DFT results

Calculations on TiMo2RuN2 (space group Imm2) with PET-MAD-S 1.6 (machine-learned potential) yield an average volume per atom of 11.7 Å3/atom.
With PET-OMAD-S (machine-learned potential), we obtain for the (010) surface of WMoGeSi3 (space group Amm2) (6.8 Å film) a surface energy per unit area of 2.08 J m⁻².
With SevenNet-l3i5 (machine-learned potential), we obtain for La9Pd2Pt4 (space group P1) a bulk elastic modulus of 50 GPa.
Calculations on a neutral hafnium vacancy defect in Hf2CO (space group R-3m) (supercell of 28 atoms) with DFT (r2SCAN) yield a mean outward NN displacement Δr around the defect of 0.126 Å and a greatest distance moved by any host atom of 0.189 Å.
With DFT-PBEsol, we obtain for Pd2Co3 (space group C2/m) a lattice parameter a of 4.523 Å, a b-axis lattice constant of 2.608 Å, a c-axis length of 10.54 Å, a volumetric mass density of 10.52 g/cm^3, an avg. NN distance r_NN of 2.518 Å and a Pd–neighbour distance averaged over the 12 closest atoms of 2.614 Å.
With DFT (r2SCAN), we obtain for Mg3Ni20B6 (space group Fm-3m) (remark: doubtful: it includes the strain energy of another functional's geometry) a ΔH_f of -0.29 eV per atom.
In experiments on C (phase not stated), the band gap is 5.5 eV (293 K, insulating carbon). With HSE03, we obtain for C (space group R-3m) a calculated band gap E_g of 0.00 eV.
Calculations on the (010) surface of InGaAl2Sb4 (space group Cm) (11.0 Å film) with DFT (r2SCAN) yield an EA of 4.08 eV.